DFT results

[DFT (LDA)] borazine (BNH2): mean electron mass = 1.67 m_e
[GLLB-SC] fcc Ar, under biaxial strain of +1.6% in the (111) plane, other dimensions fixed: mean electron mass = 0.65 m_e; vs experiment: unstrained Ar (solid, Fm-3m): electron mass 0.5 m_e (from Wannier series of Xe impurity, impurity exciton spectra)
[rev-vdW-DF2] monoclinic LiH3O2 [C2/m, No. 12], biaxial ε∥ = -1.5%, (001) plane: mean electron mass = 0.56 m_e
[r2SCAN+D3(BJ)] monoclinic C10H8N2S2 [P21/c, No. 14], at 4 gigapascals (remark: doubtful): mean electron mass = 1.05 m_e
[HSE06+D3] triclinic C5H3BrN2Te2 [P1, No. 1], at 4 gigapascals (remark: doubtful): mean electron mass = 0.34 m_e
[SCAN] rock salt MgS [Fm-3m, No. 225]: mean electron mass = 0.36 m_e
[mBJ] monoclinic Ge2ZnO2Cl2 [C2/m, No. 12]: mean electron mass = 0.71 m_e
[DFT-r2SCAN] Li2SiF6 [P321], on the lattice of Li2GeF6: mean electron mass = 0.65 m_e
[AM05] CsCuF6 [R-3], +1.5% biaxial strain in the (10-10) plane: mean electron mass = 3.83 m_e
[DFT (LDA)] monoclinic C2H6Mg [P21/c, No. 14]: mean electron mass = 0.45 m_e
[DFT (LDA)] trigonal CaRbSbBr6 [P312, No. 149] (remark: doubtful: it relaxed to a cell whose proportions differ from the given one's by over 8%): mean electron mass = 0.73 m_e
[DFT-PBEsol] BaSn7P10 [P1] (remark: doubtful): mean electron mass = 0.35 m_e
[DFT-PBEsol] monoclinic SnBa5S6 [C2/m, No. 12] (remark: doubtful): mean electron mass = 0.45 m_e
[DFT-PBEsol] BaPbHf2O6 [Pmm2]: mean electron mass = 0.95 m_e
[DFT-PBEsol] cubic Y4C3 [I-43d, No. 220], at 3 gigapascals (remark: doubtful: the gap is so narrow that the bands may be inverted): mean electron mass = 0.07 m_e
[AM05] cubic KF [Fm-3m, No. 225]: mean electron mass = 0.55 m_e
[DFT-r2SCAN] orthorhombic CdHgBeS3 [Imm2, No. 44]: mean electron mass = 0.18 m_e
[DFT (LDA)] TaMoReSe6 [Cm]: mean electron mass = 0.94 m_e
[WC] 8H-SiC [P63mc]: mean electron mass = 0.37 m_e; vs experiment: SiC (phase not stated): electron mass 0.6 m_e
[rev-vdW-DF2] hexagonal ordered In0.25Al0.75Se [P63mc, No. 186]: mean electron mass = 0.46 m_e
[DFT (LDA)] rhombohedral AlInZn3Se6 [R3, No. 146]: mean electron mass = 0.12 m_e
[DFT-r2SCAN] CdBe2HgSe4 [I-42m]: mean electron mass = 0.15 m_e
[DFT-r2SCAN] monoclinic Ga2Rb2As2O [C2/m, No. 12]: mean electron mass = 0.28 m_e
[EV93] orthorhombic InScY2N4 [Pmmm, No. 47]: mean electron mass = 0.25 m_e